Ag3Ge in Pmmn
functional: r²SCAN
rms group velocity of electrons at the Fermi energy: 9.36 10⁵ m/s
plasma frequency along the a axis: 5.77 eV
plasma frequency along the b axis: 6.37 eV
c-axis plasma energy ħω_p: 5.76 eV